Computed values

formula  space group  case  method  remark  result
Ba4NaSb3O12  Im-3m  -  DD-r²SCANH with spin-orbit coupling  -  calculated energy gap 4.74 eV
Zn11Na  I41/amd  -  DFT-r2SCAN  -  density 6.59 g/cm3; E_hull (compound itself excluded from the hull) 20 meV/atom; cohesive energy E_c 1.50 eV per atom; D(E_F) 0.21 per eV per atom
Y2CaTe3  P-3m1  -  r²SCAN+rVV10  -  V/N 29.8 Å^3/atom
Nb5Te4  I4/m  (110) slab  the study of adsorption in HSE06 (starting from r²SCAN's structures)  -  hydrogen adsorption energy calculated with the HSE06 hybrid functional 0.26 eV
ordered HgTe0.5S0.5  I-42d  -  r²SCAN+rVV10  -  E_f -0.17 eV per atom
La2SnS5  Pbam  -  DFT-PBEsol  -  surface energy weighted by Wulff facet area fractions 0.61 J/m2; fraction of the Wulff shape covered by the predominant {hkl} family 46 %; flatness of the equilibrium crystal shape 1.308; elongation of the equilibrium crystal shape 1.1; sphericity Ψ of the equilibrium particle shape 0.92; formation energy E_f of 5 nm NPs -1.495 eV per atom
ordered AlSb0.5As0.5  I-42d  -  r²SCAN+rVV10  -  density 4.04 g/cm3; E_hull (compound itself excluded from the hull) 18 meV/atom; cohesive energy E_c 3.74 eV per atom
AlGaZnS4  I-4  -  DFT-r2SCAN  -  calculated energy gap 3.50 eV
Ni2GeO4  Fd-3m  -  r²SCAN+U+rVV10  -  average linear thermal expansion coefficient at 300 K from r2SCAN+U in the full quasi-harmonic approximation 5.8 10⁻⁶/K; degree of cancellation of the positive thermal expansivity contribution by negative-γ phonon modes at T = 300 K (Hubbard-corrected r2SCAN) 0.00 %
Ir6Y17LuO36  P1  (210) slab  DFT-r2SCAN  may be polar  E_surf 1.56 J/m2
Sc2TeO6  P42/mnm  -  DFT-r2SCAN  -  V/N 11.8 Å^3/atom
AgCuIn2Se4  I-4  (110) surface  r²SCAN+rVV10  -  E_surf 0.50 J/m2
InZnAgSe3  C2221  carriers: both  DFT-HSE06  -  HSE06 minimum direct VB1–VB2 splitting near the VBM 0.03 eV
TlTh2  I4/mcm  (332) slab  DFT-PBEsol  -  E_surf 1.16 J/m2
chalcopyrite AlLiTe2  -  -  DFT-r2SCAN  -  V/N 30.2 Å^3/atom
Cr2CoSe4  C2/m  (20-1) slab  r²SCAN+rVV10  -  electron affinity χ from a semilocal functional 5.04 eV; ionization potential (semilocal DFT) 5.41 eV
La16Mo7TeO48  Cm  -  DFT-HSE06  -  calculated band gap with SOC 4.52 eV; density 5.42 g/cm3; E_hull (compound itself excluded from the hull) 81 meV/atom
Y2N  R-3m  -  r²SCAN+D4  -  density 5.06 g/cm3; E_hull (compound itself excluded from the hull) 87 meV/atom; D(E_F) 0.34 per eV per atom
ordered Hg0.25Cd0.75O  Pmn21  -  DFT-r2SCAN  -  E_f -0.94 eV per atom
HgPb2O2I2  C2/m  -  optB86b-vdW  -  magnetic moment per atom 0.00 μ_B/atom
CuPd3Ba4  Pmm2  -  r²SCAN+rVV10  -  E_f -0.42 eV per atom
Ni8Co2Mn  C2/m  -  DFT-r2SCAN  -  magnetic moment per atom 1.18 μ_B/atom
LiYOSe  P4/nmm  -  DFT-HSE06  -  magnetic moment per atom 0.00 μ_B/atom
C14 Al2Zr  -  (10-10) slab  DFT-r2SCAN  -  E_surf 1.79 J/m2